DFT results

| crystal | space group | case | experimental value | method | result |
|---|---|---|---|---|---|
| Ag2Al4Te7 | C2 | - | - | DFT-HSE06 | computed smallest direct gap 2.25 eV |
| Ge₂H₃Br₂ | R3, No. 146 | - | - | r2SCAN+D4 | computed smallest direct gap 3.10 eV |
| Ba₂HfO₄ | I4/mmm, No. 139 | - | - | DFT-HSE06 | computed smallest direct gap 5.07 eV; computed band gap with SOC 4.85 eV; mass density 7.36 g/cm^3; energy relative to competing phases -11 meV atom⁻¹ |
| AsO₂ (arsenic dioxide) | C2/c, No. 15 | - | - | r2SCANh | computed smallest direct gap 3.53 eV; mass density 5.75 g/cm^3; energy relative to competing phases 102 meV atom⁻¹ |
| Th₂NF₅ | I4₁/amd, No. 141 | - | - | DFT-HSE06 | computed smallest direct gap 5.18 eV |
| Si₂B₂O₇ | Cm, No. 8 | - | - | DFT-HSE06 | computed smallest direct gap 7.53 eV; mass density 1.54 g/cm^3; energy relative to competing phases 15 meV atom⁻¹ |
| Y2Te3 | Fddd | - | - | DFT-HSE06 | computed smallest direct gap 1.29 eV |
| CaMg₉O₁₀ | Cmmm, No. 65 | - | - | DFT-HSE06 | computed smallest direct gap 5.93 eV |
| MgSnSeBr₂ | Cmcm, No. 63 | - | - | DFT-HSE06 | computed smallest direct gap 3.16 eV |
| NaNi₃GaO₅ | P2/m, No. 10 | - | - | DFT-r2SCAN | computed smallest direct gap 2.06 eV |
| K4HgAs2 | R-3m | - | - | DFT-HSE06 | computed smallest direct gap 1.49 eV |
| AgReO4 | I41/a | - | - | r2SCAN+rVV10 | computed smallest direct gap 2.41 eV |
| LiTaN2 | R-3m | no spin | - | DFT-r2SCAN | computed smallest direct gap 2.26 eV |
| La₄O₄S₃ | Amm2, No. 38 | - | - | DFT-HSE06 | computed smallest direct gap 3.43 eV; mass density 5.42 g/cm^3; energy relative to competing phases 5 meV atom⁻¹ |
| KAlSi₃O₈ | Cm, No. 8 | - | KAlSi3O8 (potassium feldspar): density = 2.55 g/cm³ | r2SCAN0 | computed smallest direct gap 8.06 eV; mass density 2.58 g/cm^3; energy relative to competing phases -14 meV atom⁻¹ |
| RbMgAs | P4/nmm, No. 129 | - | - | DFT-PBE | computed smallest direct gap 1.02 eV |